First-principles data

According to RPBE//rev-vdW-DF2, H2O on F-precovered Ru(0001) (11.8 F/nm²) (slab area 1.02 × 10⁻¹⁴ cm² per cell) (remark: the same calculation in rev-vdW-DF2 missed its lab check on clean surfaces) has a chemisorption or physisorption energy (negative if bound) of -0.82 eV and a change in adsorption energy relative to the clean surface (positive = weaker binding) of -0.65 eV.
At the RPBE-D3//r2SCAN+rVV10 level, CH2 adsorbed on α-cristobalite SiO2(101) with 2.4 OSiMe3 and 2.4 OH per nm² (coverage 0.61 per nm², intact) (remark: not checked against measurements; distant slab atoms move, so it may depend on the cell's size; one of several forms of this termination; at best metastable, as a reacted form is lower in r2SCAN+rVV10) shows an E_slab+ads − E_slab − E_ads,free of -0.21 eV.